First-principles data

compound, system, functional, remark, result
B-doped 3C-SiC (F-43m) with 3.7% of the Si sites substituted (1.8×10²¹ cm⁻³), "periodic array of neutral dopants, at the undoped r2SCAN lattice, no spin-orbit coupling", LAK on r²SCAN geometries, not checked against measurements, Fermi level below the valence band edge 0.201 eV; Fermi level below the conduction band edge 2.299 eV
"SiGe:Al (F-43m, N_Al = 7.3×10²⁰ cm⁻³, 3.12% of Ge sites)", "ordered alloy, periodic array of neutral dopants, at the undoped r2SCAN lattice, no spin-orbit coupling", r²SCAN, not checked against measurements, Fermi level below the valence band edge (undoped host with as many holes in rigid bands) 0.296 eV; density of states at the Fermi level (undoped host with as many holes in rigid bands) 4e+21 per eV per cm³
InP (F-43m) at 6.25% Ge occupancy of the P site (1.2×10²¹ Ge atoms per cm³), "periodic array of neutral dopants, at the undoped r2SCAN+rVV10 lattice, no spin-orbit coupling", r²SCAN, not checked against measurements, Fermi level below the valence band edge (undoped host with as many holes in rigid bands) 0.273 eV; density of states at the Fermi level (undoped host with as many holes in rigid bands) 7.1e+21 per eV per cm³
P63mc 4H-SiC with 2.78% Al occupancy of the Si sublattice (1.3×10²¹ cm⁻³), "periodic array of neutral dopants, site beside 4 C (hexagonal), at the undoped r2SCAN lattice, site symmetry 3m, no spin-orbit coupling", r²SCAN, "not checked against measurements; another form is close in energy, and other methods may prefer it", Fermi level below the valence band edge (undoped host with as many holes in jellium) 0.196 eV
SiGe (F-43m) with In on 1.56% of the Si sites (3.7×10²⁰ cm⁻³), "ordered alloy, periodic array of neutral dopants, at the undoped r2SCAN lattice, no spin-orbit coupling", TASK on r²SCAN geometries, not checked against measurements, Fermi level below the valence band edge (undoped host with as many holes in jellium) 0.213 eV
InAs (F-43m) at 6.25% Ge occupancy of the As site (1.1×10²¹ Ge atoms per cm³), "periodic array of neutral dopants, at the undoped r2SCAN+rVV10 lattice, no spin-orbit coupling", LAK on r²SCAN geometries, not checked against measurements, Fermi level below the valence band edge (undoped host with as many holes in jellium) 0.271 eV
"0.781 at.% Al-substituted Si (Fd-3m, impurity density 3.9×10²⁰ cm⁻³)", "periodic array of neutral dopants, at the undoped r2SCAN lattice, no spin-orbit coupling", LAK on r²SCAN geometries, not checked against measurements, Fermi level below the valence band edge (undoped host with as many holes in jellium) 0.163 eV
"Tl-doped SiGe (F-43m, 7.3×10²⁰ cm⁻³, 3.12% of Ge sites substituted)", "ordered alloy, periodic array of neutral dopants, at the undoped r2SCAN lattice, no spin-orbit coupling", r²SCAN, not checked against measurements, Fermi level below the valence band edge (undoped host with as many holes in rigid bands) 0.296 eV; density of states at the Fermi level (undoped host with as many holes in rigid bands) 4e+21 per eV per cm³
"InAs:Ge (F-43m, N_Ge = 2.8×10²⁰ cm⁻³, 1.56% of As sites)", "periodic array of neutral dopants, at the undoped r2SCAN+rVV10 lattice, no spin-orbit coupling", r²SCAN, not checked against measurements, Fermi level below the valence band edge 0.110 eV; Fermi level below the conduction band edge 0.209 eV
"B-doped Si3Ge (P-4m2, 2.08% of Si sites substituted, 7.5×10²⁰ cm⁻³)", "ordered alloy, periodic array of neutral dopants, site beside 4 Si, at the undoped r2SCAN lattice, site symmetry -42m, no spin-orbit coupling", TASK on r²SCAN geometries, "not checked against measurements; another form is close in energy, and other methods may prefer it", Fermi level below the valence band edge 0.315 eV; Fermi level below the conduction band edge 1.017 eV
2H-WS2 (P63/mmc) with a substitutional Ta_W density of 5.7×10²⁰ cm⁻³ (3.12% of the W sublattice), "bulk layered crystal, periodic array of neutral dopants, at the undoped r2SCAN+rVV10 lattice, no spin-orbit coupling", HSE06 on r²SCAN+rVV10 geometries, not checked against measurements, Fermi level below the valence band edge 0.358 eV; Fermi level below the conduction band edge 1.845 eV
SiGe (F-43m) with Al on 6.25% of the Ge sites (1.5×10²¹ cm⁻³), "ordered alloy, periodic array of neutral dopants, at the undoped r2SCAN lattice, no spin-orbit coupling", TASK on r²SCAN geometries, not checked against measurements, Fermi level below the valence band edge 0.460 eV; Fermi level below the conduction band edge 1.471 eV
Ge (Fd-3m) with Ga on 1.85% of the Ge sites (8.1×10²⁰ cm⁻³), "periodic array of neutral dopants, at the undoped r2SCAN lattice, no spin-orbit coupling, conduction band edge taken at L", r²SCAN, not checked against measurements, Fermi level below the valence band edge (undoped host with as many holes in rigid bands) 0.364 eV; density of states at the Fermi level (undoped host with as many holes in rigid bands) 3.7e+21 per eV per cm³
2H polytype of WSe2 (P63/mmc) with niobium replacing 12.5% of the tungsten (2.0×10²¹ dopant atoms per cm³), "bulk layered crystal, periodic array of neutral dopants, at the undoped r2SCAN+rVV10 lattice, no spin-orbit coupling", r²SCAN on r²SCAN+rVV10 geometries, not checked against measurements, Fermi level below the valence band edge (undoped host with as many holes in rigid bands) 0.456 eV; density of states at the Fermi level (undoped host with as many holes in rigid bands) 1.2e+22 per eV per cm³
Fd-3m Ge with [B_Ge] = 1.4×10²¹ cm⁻³ (3.12% of lattice sites), "periodic array of neutral dopants, at the undoped r2SCAN lattice, no spin-orbit coupling, conduction band edge taken at L", TASK on r²SCAN geometries, not checked against measurements, Fermi level below the valence band edge (undoped host with as many holes in rigid bands) 0.543 eV; density of states at the Fermi level (undoped host with as many holes in rigid bands) 4.4e+21 per eV per cm³
SiGe (F-43m) at 6.25% In occupancy of the Ge site (1.5×10²¹ In atoms per cm³), "ordered alloy, periodic array of neutral dopants, at the undoped r2SCAN lattice, no spin-orbit coupling", TASK on r²SCAN geometries, not checked against measurements, Fermi level below the valence band edge (undoped host with as many holes in jellium) 0.499 eV
SiGe (F-43m) with B on 6.25% of the Si sites (1.5×10²¹ cm⁻³), "ordered alloy, periodic array of neutral dopants, at the undoped r2SCAN lattice, no spin-orbit coupling", HSE06 on r²SCAN geometries, not checked against measurements, Fermi level below the valence band edge (undoped host with as many holes in jellium) 0.450 eV
"Al-doped Si3Ge (P-4m2, 1.56% of Ge sites substituted, 1.9×10²⁰ cm⁻³)", "ordered alloy, periodic array of neutral dopants, at the undoped r2SCAN lattice, no spin-orbit coupling", r²SCAN, not checked against measurements, Fermi level below the valence band edge (undoped host with as many holes in rigid bands) 0.124 eV; density of states at the Fermi level (undoped host with as many holes in rigid bands) 2.6e+21 per eV per cm³
2H polytype of WSe2 (P63/mmc) with tantalum replacing 12.5% of the tungsten (2.0×10²¹ dopant atoms per cm³), "bulk layered crystal, periodic array of neutral dopants, at the undoped r2SCAN+rVV10 lattice, no spin-orbit coupling", TASK on r²SCAN+rVV10 geometries, not checked against measurements, Fermi level below the valence band edge (undoped host with as many holes in rigid bands) 0.460 eV; density of states at the Fermi level (undoped host with as many holes in rigid bands) 1.1e+22 per eV per cm³
"Al-doped Si3Ge (P-4m2, 2.08% of Ge sites substituted, 2.5×10²⁰ cm⁻³)", "ordered alloy, periodic array of neutral dopants, at the undoped r2SCAN lattice, no spin-orbit coupling", LAK on r²SCAN geometries, not checked against measurements, Fermi level below the valence band edge (undoped host with as many holes in rigid bands) 0.143 eV; density of states at the Fermi level (undoped host with as many holes in rigid bands) 2.9e+21 per eV per cm³
SiGe (F-43m) with Tl on 1.56% of the Ge sites (3.7×10²⁰ cm⁻³), "ordered alloy, periodic array of neutral dopants, at the undoped r2SCAN lattice, no spin-orbit coupling", LAK on r²SCAN geometries, not checked against measurements, Fermi level below the valence band edge 0.174 eV; Fermi level below the conduction band edge 1.162 eV
2H-WSe2 (P63/mmc) with a substitutional As_Se density of 3.2×10²⁰ cm⁻³ (1% of the Se sublattice), "bulk layered crystal, periodic array of neutral dopants, at the undoped r2SCAN+rVV10 lattice, no spin-orbit coupling", TASK on r²SCAN+rVV10 geometries, not checked against measurements; the sampled k-points may miss some valleys, Fermi level below the valence band edge (undoped host with as many holes in jellium) 0.210 eV
"B-doped Si3Ge (P-4m2, 0.694% of Si sites substituted, 2.5×10²⁰ cm⁻³)", "ordered alloy, periodic array of neutral dopants, site beside 4 Si, at the undoped r2SCAN lattice, site symmetry -42m, no spin-orbit coupling", TASK on r²SCAN geometries, "not checked against measurements; another form is close in energy, and other methods may prefer it", Fermi level below the valence band edge (undoped host with as many holes in rigid bands) 0.164 eV; density of states at the Fermi level (undoped host with as many holes in rigid bands) 2.6e+21 per eV per cm³
P-4m2 phase of Si3Ge in which gallium substitutes for 4.17% of the silicon atoms (1.5×10²¹ dopants per cm³), "ordered alloy, periodic array of neutral dopants, site beside 2 Si and 2 Ge, at the undoped r2SCAN lattice, site symmetry mm2, no spin-orbit coupling", r²SCAN, "not checked against measurements; another form is close in energy, and other methods may prefer it", Fermi level below the valence band edge (undoped host with as many holes in jellium) 0.428 eV